AuInBi (space group P3m1)
functional: MACE-MPA-0 (machine-learned potential)
mean atomic volume: 27 Å³/atom

tetragonal W$_{3}$Nb (space group P4$_{2}$/mmc, tetragonal), neutral niobium vacancy defect, 32-site supercell, μ_Nb at the Nb-rich limit
functional: r²SCAN
energy of formation: 3.1 eV

monoclinic Ga$_{3}$Cu$_{4}$ScO$_{8}$ (space group P2/m, monoclinic), aluminum on the gallium site (site 3 of 3), sublattice concentration 1/6
functional: r²SCAN
substitutional energy: -2.9 eV

orthorhombic Li$_{2}$Rb$_{3}$I$_{5}$ (space group Immm, orthorhombic), (010) surface, 9.1 Å thin film
functional: GGA-PBEsol
remark: doubtful: the cells may differ in a second way, such as a distortion that only some of them made, so their differences needn't come from the stated change
surface energy σ: 0.1 J/m^2

CaScHf2N4 (space group Imma), (110) surface, 6.9 Å film
functional: r²SCAN
surface energy σ: 1.4 J/m^2

orthorhombic Sn$_{3}$AuPd$_{4}$Ba$_{2}$ (space group C222, orthorhombic), antimony on the tin site (5-fold site), sublattice concentration 1/9
functional: GGA-PBEsol
substitutional energy: -0.3 eV

trigonal Cu$_{4}$NiCo$_{7}$ (space group P3m1, trigonal)
functional: HISS
remark: doubtful: the run may have ended in a false, metastable or unconverged electronic or spin state
DOS within ~0.4 eV of E$_{F}$: 0.305 states/eV per atom
degree of spin polarisation around E$_{F}$: -30.10 %
max. atomic spin moment m$_{s}$: 2.205 Bohr magnetons

orthorhombic SnMg$_{2}$GeN$_{4}$ (space group Pmn2$_{1}$, orthorhombic), lead on the tin site, sublattice concentration 1/4
functional: r²SCAN
lattice parameter a: 6.564 Å
lattice constant b: 5.863 Å
c-axis length: 5.352 Å
average distance from the dopant site to its 4 nearest neighbors: 2.183 Å
volume change per atom: 1.051 %

orthorhombic Al$_{3}$Ir (space group Cmcm, orthorhombic), (001) surface, 8.4 Å thin film
functional: MS-B86bl
remark: doubtful: it includes the strain energy of another functional's geometry
surface energy σ: 1.9 J/m^2

tetragonal Ru$_{2}$WSi (space group P4/mmm, tetragonal), (110) surface, 4.0 Å thin film
functional: r²SCAN
DOS within ~0.2 eV of E$_{F}$: 1.020 states/eV per atom

RbSbS2 (space group P-1), (001) surface, 11.5 Å film
functional: r²SCAN
electron affinity χ: 2.7 eV

monoclinic CoTeBr (space group C2/m, monoclinic), two-dimensional crystal, number of layers: 1
functional: r2SCAN+rVV10
formation energy: -0.3 eV atom⁻¹

monoclinic Ge4SeTeS2 (space group #6)
functional: HLE16
remark: doubtful
lowest photon energy hν with α ≥ 10 μm⁻¹: 0.886 eV
reflectivity R(λ = 589 nm): 58.38 %
real refractive index (589 nm): 4.130
extinction coefficient k at 589 nm: 3.657

tetragonal Ag$_{3}$Zn$_{4}$ (space group I4/mmm, tetragonal)
functional: GGA-PBEsol
remark: doubtful: it relaxed to a cell whose proportions differ from the given one's by over 8%
DOS within ~0.4 eV of E$_{F}$: 0.234 states/eV per atom

orthorhombic In$_{6}$Rh$_{4}$Sc$_{3}$Hf$_{3}$ (space group Amm2, orthorhombic)
functional: vdW-DF-C09
remark: doubtful: it includes the strain energy of another functional's geometry
enthalpy of mixing ΔH$_{mix}$ from the P$\bar{6}$2m end members Hf$_{3}$Rh$_{2}$In$_{3}$ and Sc$_{3}$Rh$_{2}$In$_{3}$: -3.373 meV atom⁻¹

Sc4Se3STe2 (space group Cm)
functional: TM
reciprocal of the direction-averaged inverse hole effective mass: 0.474 m₀

tetragonal Al$_{5}$RhRu$_{4}$ (space group P4/m, tetragonal)
functional: GGA-PBEsol
DOS within ~0.2 eV of E$_{F}$: 0.686 states/eV per atom
polycrystalline shear modulus in the Voigt-Reuss-Hill approximation: 114.7 GPa
Hill Young's modulus E$_{H}$: 292.9 GPa
C$_{11}$: 366.5 GPa
C$_{12}$: 133.5 GPa
C$_{13}$: 155.7 GPa

chalcopyrite CdGeP$_{2}$, bismuth on the phosphorus site, sublattice concentration 1/16
functional: SevenNet-l3i5+D3(BJ) (machine-learned potential)
substitutional energy: 1.0 eV

zinc-blende BP (space group F-43m), Cu substituting for B, 1 in 27
functional: r²SCAN
substitutional energy: 3.3 eV

trigonal Cu$_{2}$CaAs$_{2}$ (space group P$\bar{3}$m1, trigonal), germanium on the arsenic site, sublattice concentration 1/18
functional: r²SCAN
lattice parameter a: 4.048 Å
c-axis length: 6.748 Å
average distance from the dopant site to its 4 nearest neighbors: 2.414 Å
volume change per atom: 0.205 %

trigonal MnBaP$_{2}$S$_{8}$ (space group P$\bar{3}$, trigonal)
functional: GGA-PBEsol
lowest q = 0 optical phonon frequency ν$_{opt}$ (minus sign if imaginary): 63.35 cm⁻¹

orthorhombic Pt$_{2}$Nb (space group Immm, orthorhombic), cadmium on the platinum site, sublattice concentration 1/18
functional: LAK
DOS within ~0.4 eV of E$_{F}$: 0.506 states/eV per atom

tetragonal ZrS (space group P4/nmm, tetragonal), nitrogen on the sulfur site, sublattice concentration 1/16
functional: r2SCAN+D3(BJ)
DOS within ~0.4 eV of E$_{F}$: 0.485 states/eV per atom

NiTa2S6 (space group C2/m)
functional: r2SCAN+D3(BJ)
formation energy: -1.1 eV atom⁻¹

Nb3As2P (space group Imm2), (010) surface, 15.2 Å film
functional: GAM
work function Φ: 4.5 eV

cubic Rh$_{2}$CuO$_{4}$, fluorine on the oxygen site, sublattice concentration 1/16
functional: GGA-PBEsol
remark: doubtful: the cells may be in different spin or electronic states, so their differences needn't come from the stated change
DOS within ~0.4 eV of E$_{F}$: 0.809 states/eV per atom

orthorhombic MoW$_{2}$ (space group Cmmm, orthorhombic)
functional: r2SCAN-L
DOS within ~0.4 eV of E$_{F}$: 0.494 states/eV per atom

tetragonal Al$_{5}$In (space group P4/mmm, tetragonal), (110) surface, 8.3 Å thin film
functional: r²SCAN
mean distance to the closest neighbouring atom: 2.850 Å
film thickness (nucleus to nucleus): 7.412 Å
closest atom–atom distance: 2.793 Å

cubic CoPSe (space group P2$_{1}$3, cubic), (001) surface, 13.8 Å thin film
functional: EV93
ionisation energy: 4.6 eV

orthorhombic PtOF$_{2}$ (space group Pca2$_{1}$, orthorhombic), two-dimensional crystal, 2 layers thick
functional: GAM
electron effective mass: 1.85 m₀

monoclinic IrRb$_{4}$O$_{4}$ (space group C2/m, monoclinic)
functional: GGA-PBEsol
remark: without LO-TO splitting
top zone-centre optical mode: 695 cm⁻¹

cubic ZnPtRhSc (space group F$\bar{4}$3m, cubic), (110) surface, 6.6 Å thin film
functional: vdW-DF2
calculated bandgap: 0.0 eV